Computed values

* ordered Mg₀.₈Cd₀.₂O in R3̄m: HSE06 with spin-orbit coupling where it matters, over all directions effective mass of electrons 0.51 m₀
* Zr₅Ge₃O in P6₃/mcm, (101̄1) face: DFT (PBEsol) vacuum work function 3.46 eV
* K4Na14Ba9O18 in C2/m: r2SCAN with spin-orbit coupling r2SCAN Rashba fraction of the CBM spin texture 0.00 %, valence-band-edge valley splitting calculated with r²SCAN 0.000 meV
* SiTeS in I212121: r2SCAN+rVV10 bulk modulus B 26 GPa
* NbMoSe in P4/nmm: r2SCAN+rVV10 formation enthalpy -0.47 eV/atom
* ZnSnClF₃ in R3m: r2SCAN+rVV10 magnetic moment 0.00 Bohr magnetons per atom
* CaLaSnSbO₇ in Imma: r2SCAN meta-GGA average volume per atom 13.3 A^3/atom
* YWN3 in C2/c: HSE06 hybrid DFT theoretical band-gap energy 3.35 eV
* Nb₆O in C2/m: DFT (PBEsol) formation enthalpy -0.58 eV/atom
* OsIrSiP₇ in P2₁: r2SCAN meta-GGA mass density 6.57 g/cc, signed distance to the hull of all other phases (positive above) 40 meV atom⁻¹, cohesive energy (E_coh) 4.88 eV/atom
* CuZrNSe in R-3m: a learned potential, on a structure that the potential relaxed and DFT didn't volume of the MLFF-optimized structure without DFT optimization 15.18 A^3/atom, MLFF formation energy E_form of the MLFF-optimised structure without DFT re-optimisation -1.133 eV/atom, MLIP energy above competing phases (MLIP-relaxed structure, no DFT relaxation) 62 meV atom⁻¹
* NaBC in P6̄m2: r2SCAN meta-GGA average volume per atom 9.4 A^3/atom
* Al₂₃O₇ in P3m1: r2SCAN+rVV10 formation enthalpy -1.23 eV/atom
* Sr₃GaN₃ in P6₃/m, (0001) face: the study of adsorption in HSE06 (starting from r2SCAN+rVV10's structures) HSE06 adsorption energy of S -0.99 eV
* KYTe2 in R-3m: r2SCAN+rVV10 average volume per atom 35.0 A^3/atom
* Si2O3Cl2 in R-3: r2SCAN+rVV10 self-trapped hole (STH) binding energy 0.66 eV, hole polaron level above the VBM 1.99 eV
* Mn₈AlSi₁₅O₄₀ in P1: r2SCAN+U modulus of elasticity in shear 76 GPa, Young's modulus E 191 GPa
* La8AgGa15O36 in P2: r2SCANh formation enthalpy -2.54 eV/atom
* MgRu₃Si₄ in P1̄: r2SCAN+rVV10 mass density 6.57 g/cc, signed distance to the hull of all other phases (positive above) -35 meV atom⁻¹, cohesive energy (E_coh) 5.76 eV/atom
* KNa₂AuO₂ in Ibam: r2SCAN meta-GGA formation enthalpy -1.16 eV/atom
* Ba3La7Cr7Ti3O30 in P1: r2SCAN+U (remark: the magnetic order is undecided) max. atomic moment 2.37 μB, μ0M 0.06 T, energy of the lowest non-ferromagnetic order relative to the ferromagnetic state -51 meV per magnetic atom
* orthorhombic barium bismuth titanate in Cmc2₁: r2SCAN meta-GGA theoretical lowest direct bandgap 3.05 eV [expt.: optical gap = 3.2 eV (orthorhombic Aurivillius, direct, UV-vis absorption)]
* Ca₅H₂Si₂O₈ in P2₁/c: HSE06 hybrid DFT theoretical lowest direct bandgap 5.92 eV
* SbO(AsO₄) in C2/c, (110) face: HSE06, as a correction to r2SCAN+rVV10 HSE06 ionisation potential (IP) 11.63 eV